Calculated properties

According to DFT-r2SCAN, Pt4SiGe3 in Pmm2 (on the lattice of Sn4SiGe3) has an average nearest-neighbor distance ⟨d_NN⟩ of 2.538 Å and a mean distance between the platinum site and the 4 closest atoms of 2.563 Å.
At the DFT-HSE06 level, LaPtSbO6 in P312 (-2.4% biaxial strain in the (10-10) plane, other dimensions held) shows an average nearest-neighbor distance ⟨d_NN⟩ of 2.021 Å, a shortest Pt–neighbor distance in the first coordination shell of 1.986 Å and a longest Pt–neighbour distance in the first coordination sphere of 1.992 Å.